DFT results

- CoMgCr4O8 (space group F-43m, No. 216), nitrogen dopant on an oxygen site (next to 1 Co and 3 Cr), 6.25% N: AM05 (remark: not the ground state; doubtful: the moment doesn't fit the electron count, so bands are partly filled on this k-mesh) net spin moment of the cell 28.52 μB, largest spin moment on one atom 2.815 μB
- SiGeN2O (space group P21, No. 4), antimony dopant on a germanium site, 1 in 6: DFT (PBE) net spin moment of the cell 0.999 μB, largest spin moment on one atom 0.201 μB
- InAlP2 (space group P-4m2, No. 115), germanium dopant on an aluminum site, 1 in 8: r2SCAN+D3(BJ) (remark: doubtful) net spin moment of the cell 0.137 μB, largest spin moment on one atom 0.022 μB
- InGaAl4N6 (space group Cm, No. 8), sulfur dopant on a nitrogen site (site 5 of 6), 16.7% S: TASK (remark: doubtful: the moment doesn't fit the electron count, so bands are partly filled on this k-mesh) net spin moment of the cell 0.837 μB, largest spin moment on one atom 0.100 μB
- SiO2 (space group C2, No. 5), silver dopant on a silicon site (site 2 of 3), 1 in 8: r2SCAN+D4 net spin moment of the cell 1 μB, largest spin moment on one atom 0.207 μB
- Ga2Al3P2As3 (space group Cm, No. 8), neutral arsenic monovacancy (site 2 of 3), 30-atom cell: DFT-LDA (remark: doubtful: the moment doesn't fit the electron count, so bands are partly filled on this k-mesh) net spin moment of the cell 0.878 μB, largest spin moment on one atom 0.328 μB
- MnBi2Te4, neutral Bi-on-Mn antisite in a sheet, 28-atom cell: DFT (PBEsol) (remark: doubtful: the moment doesn't fit the electron count, so bands are partly filled on this k-mesh) net spin moment of the cell 15.31 μB, largest spin moment on one atom 3.991 μB
- Cd4HgS5 (space group Cm, No. 8), chlorine dopant on a sulfur site (site 3 of 5), 1 in 15: DFT-LDA (remark: doubtful) net spin moment of the cell 0.000 μB, largest spin moment on one atom 0.000 μB
- beta-GaAlO3 (space group C2/m), N substituting for O (next to 3 Al and 1 Ga), 16.7% N: PBEsol+D3(BJ) net spin moment of the cell 1 μB, largest spin moment on one atom 0.568 μB
- NASICON-type PbTi4P6O24, neutral titanium monovacancy (site 2 of 2), 35-atom cell: DFT (PBEsol) net spin moment of the cell 3.999 μB, largest spin moment on one atom 0.476 μB
- Hf2Si3C5 (space group P3m1, No. 156), phosphorus dopant on a carbon site (site 5 of 5), 1 in 15: HSEsol (remark: doubtful) net spin moment of the cell 0.111 μB, largest spin moment on one atom 0.026 μB
- W4SSe7 (space group P3m1, No. 156), neutral sulfur on the tungsten site (site 4 of 4), 36-atom cell: PBE+D3(BJ) (remark: doubtful: the moment doesn't fit the electron count, so bands are partly filled on this k-mesh) net spin moment of the cell 0.511 μB, largest spin moment on one atom 0.123 μB
- GeSiO4 (space group I-4, No. 82), gallium dopant on a silicon site, under +2.25% of biaxial strain in the (001) plane, 1 in 4: DFT (PBE) net spin moment of the cell 1 μB, largest spin moment on one atom 0.170 μB
- MgCd3Zn2S6 (space group P3m1, No. 156), aluminum dopant on a zinc site (site 2 of 2), 1 in 6: PBEsol0 (remark: doubtful) net spin moment of the cell 0.000 μB, largest spin moment on one atom 0.000 μB
- BN, carbon dopant on a nitrogen site in a sheet, 1 in 16: r2SCAN meta-GGA net spin moment of the cell 1 μB, largest spin moment on one atom 0.234 μB
- Ba2ZrTiO6 (space group Fm-3m, No. 225), neutral oxygen monovacancy, 30-atom cell: HSEsol (remark: doubtful) net spin moment of the cell 0.500 μB, largest spin moment on one atom 0.186 μB
- CoZnO2 (space group P-4m2, No. 115), neutral native oxygen interstitial, 32-atom cell: HSE06 hybrid DFT net spin moment of the cell 0.000 μB, largest spin moment on one atom 2.426 μB
- Mg2Cd4S5Se (space group P3m1), In substituting for Mg (next to 1 S and 3 Se), 1 in 6: DFT (PBE) (remark: doubtful: the moment doesn't fit the electron count, so bands are partly filled on this k-mesh) net spin moment of the cell 0.778 μB, largest spin moment on one atom 0.177 μB
- CdHg2S3 (space group P3m1, No. 156), neutral mercury monovacancy (site 1 of 2), 24-atom cell: r2SCAN+rVV10 (remark: doubtful: the moment doesn't fit the electron count, so bands are partly filled on this k-mesh) net spin moment of the cell 0.967 μB, largest spin moment on one atom 0.101 μB
- monoclinic HfO2, lanthanum dopant on a hafnium site, 1 in 8: DFT (PBEsol) net spin moment of the cell 1 μB, largest spin moment on one atom 0.332 μB
- MgZnO2 (space group P3m1, No. 156), gallium dopant on a zinc site (site 3 of 3), 16.7% Ga: PBEsol+U (remark: doubtful) net spin moment of the cell 0.152 μB, largest spin moment on one atom 0.043 μB
- ScInGaAlS6 (space group R3, No. 146), zinc dopant on a gallium site, 1 in 4: DFT (PBE) (remark: doubtful) net spin moment of the cell 0.195 μB, largest spin moment on one atom 0.016 μB
- WMo3S8 (space group Pmm2), Sb substituting for S (site 1 of 4), 1 in 16: HSE03 (remark: doubtful) net spin moment of the cell 0.500 μB, largest spin moment on one atom 0.084 μB
- inverse spinel Mg2SnO4 (space group Imma), In substituting for Sn, 1 in 4: r2SCAN+rVV10 net spin moment of the cell 1 μB, largest spin moment on one atom 0.250 μB
- WMoS3Se (space group P3m1, No. 156), bismuth dopant on a selenium site, 1 in 4: DFT (PBE) (remark: doubtful: the moment doesn't fit the electron count, so bands are partly filled on this k-mesh) net spin moment of the cell 0.620 μB, largest spin moment on one atom 0.159 μB
- wurtzite CdS (space group P63mc), neutral Cd vacancy, 36-atom cell: DFT (PBEsol) (remark: doubtful: the moment doesn't fit the electron count, so bands are partly filled on this k-mesh) net spin moment of the cell 1.247 μB, largest spin moment on one atom 0.136 μB
- orthorhombic MgSiN2, neutral nitrogen monovacancy (site 2 of 2), 32-atom cell: r2SCAN meta-GGA net spin moment of the cell 1 μB, largest spin moment on one atom 0.155 μB
- Mo2STe3 (space group P3m1, No. 156), neutral interstitial hydrogen, 24-atom cell: DFT-LDA (remark: doubtful) net spin moment of the cell 0.000 μB, largest spin moment on one atom 0.000 μB
- Cd2SeTe (space group R3m, No. 160), neutral cadmium monovacancy (next to 1 Se and 3 Te), 28-atom cell: TPSS (remark: doubtful: the moment doesn't fit the electron count, so bands are partly filled on this k-mesh) net spin moment of the cell 0.750 μB, largest spin moment on one atom 0.101 μB
- Ga4AlAs5 (space group Cm, No. 8), iron dopant on a gallium site (site 2 of 4), 1 in 12: r2SCAN meta-GGA net spin moment of the cell 5 μB, largest spin moment on one atom 3.591 μB
- ZnCdTi2O6 (space group R3, No. 146), neutral zinc monovacancy, 40-atom cell: r2SCAN meta-GGA net spin moment of the cell 2 μB, largest spin moment on one atom 0.139 μB
- K4ZnAs2 (space group R-3m), neutral As-on-Zn antisite, 28-atom cell: PBE+D3(BJ) net spin moment of the cell 1 μB, largest spin moment on one atom 0.394 μB